Formula	System	Functional	Remark	Result
gaseous [SrBr2]2	-	PBE0-D3(BJ)	-	shortest Sr-Br bond length (center to ligand) 2.759 Å; maximum centre–ligand Sr–Br bond distance 3.070 Å; q(Sr) of the central atom, IAO 1.73 e; central-atom Sr charge from Bader charge analysis 1.60 e; through-space distance between the two central atoms 3.677 Å
all-amorphous HfO2-on-SiO2 stack	regular Hf atom (as a self-trapping site) (charge -2; 2.0 Å into the amorphous HfO2 from the interface; nearest its centre are Hf at 0.0 Å, O at 2.0 Å and O at 2.1 Å) in a stack	PBEsol on HSE06 geometries	atoms' shifts narrowly missed their lab check; one small model of the interface; includes a wider rearrangement of the stack	Hf 4f ΔBE due to the defect (initial state, single atom, r = 0.0 Å from the defect centre) -0.99 eV; O 1s ΔBE due to the defect (initial state, single atom, r = 2.0 Å from the defect centre) -0.44 eV; change in O 1s binding energy on introducing the defect (initial-state model, single atom, lower in value of 2 kinds of site 2.1 Å from the defect centre) -0.63 eV; defect-induced ΔEB(O 1s) (initial state, one atom 2.1 Å from the defect center, higher of 2 distinct values there) -0.50 eV; O 1s ΔBE due to the defect (initial state, single atom, r = 2.2 Å from the defect centre) -0.33 eV; change in O 1s binding energy on introducing the defect (initial-state model, single atom, lower in value of 2 kinds of site 2.3 Å from the defect centre) -0.16 eV
clean (110) surface of molybdenum	reaction Mo(CO)6 → Mo(CO)6* (between the inhibitors) at a full inhibitor layer of trimethylamine (bound by NMe3 → C3H8N* + ½ H2; 3.3 per nm²), 1.54 nm² supercell	r2SCAN+rVV10	not checked against measurements; the top may be a constrained point on the way into the layer	transition-state energy relative to the separated reactants -0.56 eV
gaseous Ru(CO)4(SMe2)⁺	doublet, cation of: tetracarbonyl(dimethyl sulfide)ruthenium	ωB97X-D3(BJ)	-	highest CO ligand spin population (Hirshfeld) 0.09; Hirshfeld spin population on the dimethyl sulfide ligand 0.05